compound	symmetry	functional	result
F6Fr2KRh	Fm-3m, cubic	DFT-r2SCAN	average Bader volume of Fr 36.9 Å^3; average Bader volume of K 18.0 Å^3; average Bader volume of Rh 11.7 Å^3; average Bader volume of F 14.7 Å^3
Gd2O4Sr	Pnma, orthorhombic	DFT-r2SCAN	average Bader volume of Sr 16.6 Å^3; average Bader volume of Gd 14.6 Å^3; average Bader volume of O 15.0 Å^3